Pt-site Mn (next to 8 Al, 2 Cu and 1 Pt) in Pt₂NiCuAl₆ (Cm, #8) (1-in-6 replacement) was studied in MS-PBEl (remark: doubtful: it includes the strain energy of another functional's geometry), where its substitution energy equals 2.88 eV.
Te substituting for Sb in Al3PAsSb (P3m1) (under +2.4% of biaxial strain in the (0001) plane (on the ordered crystal's own axes), 1 in 4) was studied in DFT (PBEsol) (remark: doubtful), where its substitution energy equals -0.03 eV.
Within PET-OMat-S+D3(BJ) (machine-learned potential), Ag-site Zn in AgC₂N₂H₄S (P1̄, #2) (1-in-6 replacement) is found to have a substitution energy of -0.78 eV.
Within DFT (PBEsol), P-site N (next to 4 Ga) in In₂Ga₄P₅As (R3, #146) (1-in-10 replacement) is found to have a substitution energy of 1.26 eV.
Within DFT-LDA, Ba-site Rb in rhombohedral BaTiO₃ (1-in-9 replacement) (remark: doubtful: it includes the strain energy of another functional's geometry) is found to have a substitution energy of 4.92 eV.
Within MACE-MPA-0 (machine-learned potential), As substituting for P (9-fold site) in Mn3Ru3ZnP4 (P-6m2) (1 in 12) is found to have a substitution energy of 1.14 eV.
Within r²SCAN+rVV10, Sr-site Ca in SrLu₂O₄ (Cmcm, #63) (1-in-4 replacement) is found to have a substitution energy of -0.12 eV.
Within PET-OMat-S (machine-learned potential), Si substituting for Ga in AuGa2Se4 (P-42m) (1 in 8) is found to have a substitution energy of 0.15 eV.
Zn-site In in CaZn₂Ga₃ (P6/mmm, #191) (1-in-12 replacement) was studied in DFT-LDA (remark: doubtful: it includes the strain energy of another functional's geometry), where its substitution energy equals 0.73 eV.
Ga substituting for Nb (7-fold site) in Nb5Se4 (I4/m) (1 in 15) was studied in optB88-vdW (remark: doubtful: it includes the strain energy of another functional's geometry), where its substitution energy equals 1.38 eV.
Within DFT (PBEsol), Sr-site Ca in Sr₂Cu₄GeAs₃ (C222, #21) (1-in-6 replacement) (remark: doubtful: it relaxed to a cell whose proportions differ from the given one's by over 8%) is found to have a substitution energy of 0.12 eV.
Within r2SCAN meta-GGA, Te-site Bi in CsLaTe₂ (R3̄m, #166) (1-in-14 replacement) is found to have a substitution energy of 2.78 eV.
Within OFR2, Cd substituting for Mg in MgO2 (Pa-3) (1 in 16) (remark: doubtful: it includes the strain energy of another functional's geometry) is found to have a substitution energy of 3.84 eV.
Within r2SCAN meta-GGA, Sc-site Nb in Sc₂Zn₃In₃ (Pmmm, #47) (1-in-8 replacement) is found to have a substitution energy of 0.98 eV.
Ag-site Mg in Pd₅AgSi (P4/mmm, #123) (1-in-4 replacement) was studied in DFT (PBEsol), where its substitution energy equals -1.74 eV.
C-site B in V₃AlC₂ (P6₃/mmc, #194) (1-in-16 replacement) was studied in PET-OMat-S (machine-learned potential), where its substitution energy equals 0.43 eV.
Ga substituting for Ag in φ-AgIn2 (I4/mcm) (1 in 8) was studied in DFT-LDA (remark: doubtful: it includes the strain energy of another functional's geometry), where its substitution energy equals 0.20 eV.
Within r2SCAN meta-GGA, Hf-site Ta (14-fold site) in Hf₄O (C2/c, #15) (1-in-24 replacement) is found to have a substitution energy of 0.83 eV.
Ge substituting for Te (3-fold site) in SnSb2Te4 (R-3m) (1 in 16) was studied in rVV10, where its substitution energy equals 0.98 eV.
Within BEEF-vdW, P-site O in In₅P₂AsSb₂ (Cm, #8) (1-in-6 replacement) (remark: doubtful: it includes the strain energy of another functional's geometry) is found to have a substitution energy of -0.87 eV.
Within PET-MAD-S 1.6 (machine-learned potential), Pt-site Ag (6-fold site) in Y₆Pt₁₃Ga₄ (Im3̄m, #229) (1-in-26 replacement) is found to have a substitution energy of 2.34 eV.
Pt substituting for Sn in RuSn2 (I4/mcm) (1 in 16) was studied in OFR2 (remark: doubtful: it includes the strain energy of another functional's geometry), where its substitution energy equals 0.69 eV.
Au-site Pt (11-fold site) in Au₄Ag₇ (P6̄m2, #187) (1-in-16 replacement) was studied in DFT (PBEsol), where its substitution energy equals 0.15 eV.
Ba substituting for Sr in Sr2Pt3Sn (R-3m) (1 in 8) was studied in OFR2, where its substitution energy equals 0.29 eV.